Calculated properties

aqueous-phase Si–F hydrolysis of Si(OH)3-F by H2O (associative reaction in pure water with 6 more waters included explicitly) was studied in LC-ωPBE-D3(BJ)/SMD//B3LYP-D4 (remark: this method missed its lab check; the change with temperature is unreliable), where its log₁₀(k_TST/s⁻¹) per bond (pure H₂O, 80 °C) equals 1.6 and its log₁₀(k_TST/s⁻¹) per bond (pure H₂O, 160 °C) equals 1.7. NH3-facilitated water attack on cluster-modeled SiGe (SiH(GeH3)(OH)-GeH3) with Si-Ge bond rupture in an aqueous medium (3 additional explicit water molecules, 1 M etchant, associative mechanism) was studied in ωB97M-V/C-PCM//B3LYP-D4 (remark: this method missed its lab check; the change with temperature is unreliable; ωB97M-V's barriers for Ge and SiGe are far above those from measured etch rates), where its log10 of the reaction rate per bond in 1/s from the Eyring equation at 80 °C with 1 M etchant equals 4.2. Within LC-ωPBE-D3(BJ)/SMD//B3LYP-D4, OH⁻-mediated Si–N bond breaking with N(CH3)4⁺ participation in the SiCN model compound Si(CH3)(OH)2-NHSiH3 in water (1 M pre-complexed etchant, +3 explicit H2O, associative route) (remark: this method missed its lab check; the change with temperature is unreliable; ωB97M-V's Si-N barriers are far below those from measured etch rates) is found to have a decadic logarithm of the Eyring–Polanyi rate per bond in s⁻¹ at 80 °C with the pre-formed etchant complex at 1 mol dm⁻³ of 1.3. the reaction of the SiCN model cluster Si(CH3)(OH)2-NHSiH3 with two molecules of HF in water that breaks the Si–N bond (1 M pre-complexed etchant, +3 explicit H2O, associative route) was studied in ωB97M-V/C-PCM//B3LYP-D4 (remark: this method missed its lab check; the change with temperature is unreliable; ωB97M-V's Si-N barriers are far below those from measured etch rates), where its decadic logarithm of the Eyring–Polanyi rate per bond in s⁻¹ at 80 °C with the pre-formed etchant complex at 1 mol dm⁻³ equals 5.2. the aqueous cleavage of the Zr-O bond of Zr(OH)3-OZr(OH)3 (a cluster model of ZrO2) by F⁻ (4 further explicit waters, etchant at 1 mol/L, a path on which the metal first binds the new group) was studied in PBE0-D3(BJ)/SMD//B3LYP-D4 (remark: this method missed its lab check; the change with temperature is unreliable; the metal has fewer neighbors than in many solids, so may react far more easily than its film; the metal may hold too few waters; ωB97M-V's barriers on metals are below measured ones; forms with a further bridge, which can be much lower, were left out), where its log10 of the reaction rate per bond in 1/s from the Eyring equation at 80 °C with 1 M etchant equals 5.1. Within PBE0-D3(BJ)/SMD//B3LYP-D4, Si–Si bond cleavage in the silicon cluster model SiF3-SiH3 by HF2⁻ in the presence of NH4⁺ in aqueous solution (1 M pre-complexed etchant, +3 explicit H2O, associative route) (remark: this method missed its lab check; the change with temperature is unreliable) is found to have a decadic logarithm of the Eyring–Polanyi rate per bond in s⁻¹ at 80 °C with the pre-formed etchant complex at 1 mol dm⁻³ of 2.5. Ge–Si bond oxidation in GeH(SiH3)(OH)-SiH3 (SiGe cluster model) by aqueous H2SO5 (one-step oxidation mechanism, with 3 additional explicit waters, etchant as a preformed complex at 1 M) was studied in r²SCAN-D4/SMD//B3LYP-D4 (remark: this method missed its lab check; the change with temperature is unreliable; ωB97M-V's barriers for Ge and SiGe are far above those from measured etch rates), where its decadic logarithm of the Eyring–Polanyi rate per bond in s⁻¹ at 80 °C with the pre-formed etchant complex at 1 mol dm⁻³ equals 3.2 and its decadic logarithm of the Eyring–Polanyi rate per bond in s⁻¹ at 130 °C with the pre-formed etchant complex at 1 mol dm⁻³ equals 3.2. Within ωB97M-V/C-PCM//B3LYP-D4, the aqueous cleavage of the Sn-O bond of Sn(CH3)2(OH)-OSn(OH)2CH3 (a cluster model of a tin-oxo resist) by acid hydrolysis with H3O⁺ (extra explicit H2O: 3, etchant: 1 mol/L, reaction type: hydrolysis) (remark: this method missed its lab check; the change with temperature is unreliable; rough, as its top isn't a saddle; the metal has fewer neighbors than in many solids, so may react far more easily than its film; the metal may hold too few waters; ωB97M-V's barriers on metals are below measured ones; forms with a further bridge, which can be much lower, were left out) is found to have a log10 of the reaction rate per bond in 1/s from the Eyring equation at 80 °C with 1 M etchant of 6.9 and a log10 of the reaction rate per bond in 1/s from the Eyring equation at 160 °C with 1 M etchant of 8.1. H3O⁺-assisted hydrolytic cleavage of the Ge–O linkage of Ge(OH)F2-OSiH3 (a molecular model of SiGe oxide) in water (3 additional explicit water molecules, 1 M etchant, associative mechanism) was studied in r²SCAN-D4/SMD//B3LYP-D4 (remark: this method missed its lab check; the change with temperature is unreliable; probably too high, as the hydronium must stay beside the bond), where its log10 of the reaction rate per bond in 1/s from the Eyring equation at 80 °C with 1 M etchant equals 4.4 and its log10 of the reaction rate per bond in 1/s from the Eyring equation at 160 °C with 1 M etchant equals 4.0. Within PBE0-D3(BJ)/SMD//B3LYP-D4, the aqueous cleavage of the Ge-Ge bond of Ge(OH)2F-GeH3 (a cluster model of germanium) by HF (3 further explicit waters, etchant at 1 mol/L, associative path) (remark: this method missed its lab check; the change with temperature is unreliable; ωB97M-V's barriers for Ge and SiGe are far above those from measured etch rates) is found to have a log10 of the reaction rate per bond in 1/s from the Eyring equation at 80 °C with 1 M etchant of -13.9. Within PBE0-D3(BJ)/SMD//B3LYP-D4, the aqueous oxidation of the Si-H bond in Si(OH)3-H by H2O2 with HCl (1 mol dm⁻³ preassociated etchant, 3 further water molecules treated explicitly, oxidation in more than one elementary step) (remark: this method missed its lab check; the change with temperature is unreliable) is found to have a decadic logarithm of the Eyring–Polanyi rate per bond in s⁻¹ at 80 °C with the pre-formed etchant complex at 1 mol dm⁻³ of -2.9. Within DLPNO-CCSD(T)/CBS//B3LYP-D4 plus ωB97M-V/SMD solvation, Si–N bond cleavage in the silicon nitride cluster model Si(OH)F2-NHSiH3 by HF with HCl in aqueous solution (1 M pre-complexed etchant, +3 explicit H2O, associative route) (remark: this method missed its lab check; the change with temperature is unreliable; ωB97M-V's Si-N barriers are far below those from measured etch rates) is found to have a decadic logarithm of the Eyring–Polanyi rate per bond in s⁻¹ at 80 °C with the pre-formed etchant complex at 1 mol dm⁻³ of 5.5.